First-principles data

PET-OMat-S (machine-learned potential) run on Mn-Ga-Al compound Mn6GaAl in #65, (001) plane strained biaxially by +2.4%, remaining dimensions unchanged finished: E(ε) − E(0) = 13.13 meV per atom, mean in-plane stress (negative in compression) = 7.693 GPa
Stillinger-Weber (force field) run on Hg5SSe3Te in Imm2 finished: lowest optical phonon frequency at Γ (imaginary shown as negative) = 33.74 cm^-1